DFT results

Compound	Symmetry	Case	Functional	Remark	Result	measured
Hf2Pd9Sn	No. 123	-	DFT (PBEsol)	-	electronic density of states near the Fermi level (within about 0.4 eV) 0.158 states/eV per atom	-
MnSbTe	No. 14	-	PET-OMat-S (machine-learned potential)	without LO-TO splitting	highest optical phonon frequency at Γ 269 cm⁻¹	-
FeCo3Ga2	No. 123	-	DFT (PBEsol)	-	vt (polycrystal) 3.062 km/s; Debye temperature (elastic) 454.1 K	-
Sc2Sb2Se3S3	Pm	-	r2SCAN+D3(BJ)	-	heat of formation -1.2 eV atom⁻¹	-
Pd12Ag3Ga	P4/mmm	Cu substituting for Ag (site 1 of 2), 1 in 6	optPBE-vdW	doubtful: it includes the strain energy of another functional's geometry	substitutional energy -0.1 eV	-
ZrPdTe4	P-3m1	neutral Pd vacancy, 24-atom cell	r2SCAN+rVV10	-	electronic density of states near the Fermi level (within about 0.4 eV) 0.526 states/eV per atom	-
Mg8O2AsS5	No. 1	close pair	PBEsol+D3	-	calculated widest band gap in the vicinity of the Fermi level 1.321 eV; calculated gap between the highest occupied and lowest unoccupied levels 1.321 eV	-
Sc3Ru2Au(110) surface	No. 123	9.2 Å film	DFT (PBEsol)	-	vacuum work function 4.1 eV	-
Y2NiZn	No. 123	-	r2SCAN meta-GGA	-	heat of formation -0.4 eV atom⁻¹	-
VPd2Cu(110) surface	No. 123	9.6 Å film	r2SCAN meta-GGA	-	electronic density of states near the Fermi level (within about 0.2 eV) 0.780 states/eV per atom	-
MgZr2Mo	P4/mmm	(110) surface, 4.8 Å film	PBEsol+DMFT	-	largest screened d-shell local moment in the paramagnetic phase 0.200 Bohr magnetons; maximum equal-time d-shell moment 1.783 Bohr magnetons; mass enhancement m*/m 1.072	-
CrB-type TaB(100) surface	-	9.8 Å film	DFT-LDA	-	electronic density of states near the Fermi level (within about 0.2 eV) 0.520 states/eV per atom	-
CsInBr3(010) surface	No. 2	15.0 Å film	MS1	-	ionization potential (IP) 5.9 eV	-
wurtzite GaAs	-	point defect Cu_Ga, 1 in 18	HSE06 hybrid DFT	-	calculated widest band gap in the vicinity of the Fermi level 1.113 eV; calculated gap between the highest occupied and lowest unoccupied levels 0.000 eV	undoped GaAs (ZnS type, F-43m): band gap 1.35 eV (298 K)
Cu3Sn2Bi	No. 194	-	DFT (PBEsol)	-	electronic density of states near the Fermi level (within about 0.4 eV) 0.393 states/eV per atom	-
Ti2Co3Ga	No. 164	-	r2SCAN meta-GGA	-	electronic density of states near the Fermi level (within about 0.4 eV) 0.357 states/eV per atom; DOS spin polarization near EF 76.62 %; maximum local spin moment 1.223 Bohr magnetons	-